DFT results

compound; symmetry; functional; remark; energy of formation [eV per atom]
SrCaNb2O6; I-42m; r²SCAN+rVV10; doubtful: it includes the strain energy of another functional's geometry; -3.16
CaNi3Si2; P6/mmm; PBEsol; -; -0.65
C9H3I2NO2S; C2/c; r²SCAN+D4; -; -0.06
Cd4S3Te; Pm; vdW-DF3-opt2; -; -0.59
FePtO3; Cmmm; WC; doubtful: it includes the strain energy of another functional's geometry; -0.85
VCrPt6; P4/mmm; LDA; doubtful: it includes the strain energy of another functional's geometry; -0.30
NaLi2Ba3SbBi2; Imm2; PBEsol; -; -0.85
YCuSn2S4; P2/m; HSE06; doubtful: it includes the strain energy of another functional's geometry; -0.82
Pt5Li; P4/mmm; PBEsol; -; -0.13
Ti4C3As; R-3m; r2SCAN; -; -1.02
Sc4CoPd2Zn; R-3m; HSE06; -; -0.63
Co5TlF12; Cmmm; PBE+U; -; -2.27